compound, space group, case, theory, remark, result
tetragonal BaPtIrSi2, I-4m2, -, LDA, -, N(E) within ~0.2 eV of EF 0.423 states/eV per atom
ReV2S2Se4, P3m1, -, r2SCAN+rVV10, -, N(E) within ~0.2 eV of EF 0.333 states/eV per atom; spin polarization P close to the Fermi level -21.45 %; maximum site-projected spin moment 1.075 μB
tetragonal NiO2, I41/amd, -, rVV10, -, N(E) within ~0.2 eV of EF 0.669 states/eV per atom; energy relative to the P-3m1 phase 182.0 meV atom⁻¹
Mn2Cu2N, P4/mmm, -, MGGAC, -, N(E) within ~0.2 eV of EF 0.504 states/eV per atom; spin polarization P close to the Fermi level -66.19 %; maximum site-projected spin moment 3.981 μB
orthorhombic Pt3Rh3Al2, Pmmm, lattice fixed to that of Pt3Cu3Al2, HSE06, -, N(E) within ~0.2 eV of EF 0.490 states/eV per atom
Cu2Te, Cmcm, -2% biaxial strain in the (010) plane, r2SCAN+D4+SOC, -, "N(E) within ~0.2 eV of EF 0.436 states/eV per atom; energy difference ΔE with respect to the unstrained lattice 1.659 meV atom⁻¹; average in-plane normal stress (+ tensile, − compressive) -0.586 GPa"
tetragonal Sr3Zn, P4/mmm, under biaxial strain of +3% in the (001) plane, AM05, -, N(E) within ~0.2 eV of EF 1.009 states/eV per atom; Fermi-surface average of vF 3.254 10⁵ m/s
orthorhombic SrPd5Ge2, Immm, external pressure of 12 GPa, rSCAN, -, N(E) within ~0.2 eV of EF 0.360 states/eV per atom
orthorhombic CaMg2Pt, Cmcm, -, LDA, -, N(E) within ~0.2 eV of EF 0.580 states/eV per atom
Sc3IrO, R-3c, -, OFR2, -, N(E) within ~0.2 eV of EF 1.005 states/eV per atom
rhombohedral Ni3Te4, R-3m, -, HSE06, -, N(E) within ~0.2 eV of EF 0.524 states/eV per atom
IrCo4Rh2, R3m, -, PBEsol, -, N(E) within ~0.2 eV of EF 1.218 states/eV per atom; spin polarization P close to the Fermi level -26.38 %; maximum site-projected spin moment 1.758 μB
trigonal Sn2TeSe6, P-31m, lattice fixed to that of Sn2TeS6, LDA, -, N(E) within ~0.2 eV of EF 0.090 states/eV per atom
TiSn3Se8, -, "sheet, on the lattice of ZrSn3Se8", v2-sregTM, -, N(E) within ~0.2 eV of EF 0.101 states/eV per atom
tetragonal YPd5Se, P4/mmm, "uniaxial strain ∥ [001]: +3%, transverse dimensions constant", v2-sregTM, "doubtful: the k-mesh, or the interpolation on it, may be too coarse", N(E) within ~0.2 eV of EF 0.508 states/eV per atom
tetragonal Rh3IrAl4, P4/mmm, under biaxial strain of +2% in the (110) plane, PBEsol, -, "N(E) within ~0.2 eV of EF 0.340 states/eV per atom; energy difference ΔE with respect to the unstrained lattice 12.50 meV atom⁻¹; average in-plane normal stress (+ tensile, − compressive) 7.152 GPa"
trigonal Cs2TcF6, P-3m1, -, TASK, -, N(E) within ~0.2 eV of EF 1.851 states/eV per atom
hexagonal CoNi3Si2, P-6m2, -, HSE12s, -, N(E) within ~0.2 eV of EF 0.378 states/eV per atom
trigonal Hg2MgSSe2, P-3m1, -, WC, -, N(E) within ~0.2 eV of EF 0.411 states/eV per atom
orthorhombic TiTaCo2Al4, Pmm2, under biaxial strain of -0.75% in the (010) plane, PBEsol, -, "N(E) within ~0.2 eV of EF 0.399 states/eV per atom; energy difference ΔE with respect to the unstrained lattice 1.604 meV atom⁻¹; average in-plane normal stress (+ tensile, − compressive) -2.374 GPa"
HfZrIr6B, F-43m, "+3% biaxial strain in the (001) plane, other dimensions held", PBEsol, -, "N(E) within ~0.2 eV of EF 0.421 states/eV per atom; energy difference ΔE with respect to the unstrained lattice 49.88 meV atom⁻¹; average in-plane normal stress (+ tensile, − compressive) 17.67 GPa"
orthorhombic ScNiAl2, Cmcm, uniaxial [100] strain of +3.6%, LDA, -, N(E) within ~0.2 eV of EF 0.482 states/eV per atom; energy difference ΔE with respect to the unstrained lattice 8.859 meV atom⁻¹; tension-positive uniaxial stress 5.175 GPa
trigonal HfMoSi3C5, P3m1, -, r2SCAN, "doubtful: the average over energy may be far from the value at the Fermi level itself, and can even change the other way", N(E) within ~0.2 eV of EF 0.344 states/eV per atom
tetragonal Cd2PbSiP4, I-42m, lattice fixed to that of Cd2PbSiAs4, r2SCAN, -, N(E) within ~0.2 eV of EF 0.212 states/eV per atom
rhombohedral Ga2SSe2, R3m, -, r2SCAN-L, -, N(E) within ~0.2 eV of EF 0.190 states/eV per atom
tetragonal Hg2Y3, P4/mmm, external pressure of 6 GPa, HSE06, -, N(E) within ~0.2 eV of EF 0.625 states/eV per atom
rhombohedral Pb2SiC, R3m, -, LDA, -, N(E) within ~0.2 eV of EF 0.300 states/eV per atom
hexagonal NiMoSb2, P63/mmc, -, HSE06, -, N(E) within ~0.2 eV of EF 0.282 states/eV per atom; VRH shear modulus G 72.79 GPa; Young's modulus E in the Hill approximation 187.2 GPa; stiffness matrix element C11 204.2 GPa; stiffness matrix element C12 101.2 GPa; stiffness matrix element C13 119.5 GPa
tetragonal Zn4NiAgGa2, P4/mmm, -, LDA, -, N(E) within ~0.2 eV of EF 0.344 states/eV per atom
orthorhombic CrB, -, under +3% shear between [001] and [100], r2SCAN, -, N(E) within ~0.2 eV of EF 0.604 states/eV per atom; Fermi-surface average of vF 3.610 10⁵ m/s; energy difference ΔE with respect to the unstrained lattice 6.887 meV atom⁻¹; σ_shear 8.958 GPa
SbP, C2/m, at 1 GPa, TM, -, N(E) within ~0.2 eV of EF 0.216 states/eV per atom; Fermi-surface average of vF 10.14 10⁵ m/s
tetragonal URhSi5, P4/mmm, -, PBEsol+SOC, -, N(E) within ~0.2 eV of EF 0.931 states/eV per atom